First-principles data

one Cl atom on suspended single-layer 1H-MoS2 with one upper-face S replaced by O by HSE06-D3(BJ) on r2SCAN+rVV10 geometries (remark: barely checked against measurements) → binding energy at the most stable site (relative to the free atom, positive if bound) 0.79 eV, E(adsorbed) − E(sheet) − ½E(Cl2), deepest site 0.53 eV, relative stability vs an adatom on the pristine sheet at the deepest site (negative = more stable) 0.01 eV
copper in Fm-3m, cubic, substitutional Mo-Mo pair on Cu sites, separated by 4.41 Å, their lattice sites by 4.37 Å, 2 host atoms adjacent to both, 108-site supercell by DFT-r2SCAN (remark: this method missed its lab check on indium's pairs in Cu and Ag; the interaction reaches far, so further shells and periodic images may matter) → binding energy of the complex (positive if association is favoured) 0.163 eV
one Nb atom on a free-standing octahedral (1T) PtSe2 monolayer missing one Se atom from the upper face and a nearest Se atom from the lower face by HSE06+rVV10 on r2SCAN+rVV10 geometries (remark: the same calculation in r2SCAN+rVV10 missed its lab check; may not be converged; a lower state that displaces an atom of the sheet isn't counted) → binding energy at the most stable site, relative to the free atom (positive = bound) 6.87 eV
one N atom on suspended single-layer 1H-MoS2 with one upper-face S replaced by O by rev-vdW-DF2 on r2SCAN+rVV10 geometries (remark: barely checked against measurements) → binding energy at the most stable site (relative to the free atom, positive if bound) 1.73 eV
single In adatom on suspended graphene with one C vacancy, biaxially stretched by 2% by RPBE on r2SCAN+rVV10 geometries (remark: the same calculation in r2SCAN+rVV10 missed its lab check) → binding energy at the most stable site, relative to the free atom (positive = bound) 2.13 eV, E_TS − E_free atom for penetration through the sheet 1.22 eV, ΔE_min (ref. adatom on pristine sheet) -1.57 eV, energy of the penetration transition state referenced to the adatom on the pristine sheet 1.77 eV
Sr adatom on free-standing 1H-WS2 monolayer with a WS_6 vacancy, one W removed with all six nearest S by rev-vdW-DF2 on r2SCAN+rVV10 geometries (remark: the same calculation in r2SCAN+rVV10 missed its lab check; the empty opening is metastable) → binding energy at the most stable site, relative to the free atom (positive = bound) 5.28 eV, E_TS − E_free atom for penetration through the sheet -4.51 eV, ΔE_min (ref. adatom on pristine sheet) -4.43 eV, energy of the penetration transition state referenced to the adatom on the pristine sheet -3.65 eV
one Ga atom on a free-standing octahedral (1T) PtSe2 monolayer missing one Se atom from the upper face and a nearest Se atom from the lower face by HSE06+rVV10 on r2SCAN+rVV10 geometries (remark: the same calculation in r2SCAN+rVV10 missed its lab check; may not be converged) → binding energy at the most stable site, relative to the free atom (positive = bound) 4.34 eV, E_TS − E_free atom for penetration through the sheet -3.32 eV, ΔE_min (ref. adatom on pristine sheet) -2.62 eV, energy of the penetration transition state referenced to the adatom on the pristine sheet -1.59 eV
one V atom on a free-standing 1H-WS2 sheet with a WS3 vacancy complex cut from the top side, three S neighbours of the missing W being absent by HSE06+rVV10 on r2SCAN+rVV10 geometries (remark: the same calculation in r2SCAN+rVV10 missed its lab check) → binding energy at the most stable site, relative to the free atom (positive = bound) 5.92 eV, ΔE_min (ref. adatom on pristine sheet) -4.40 eV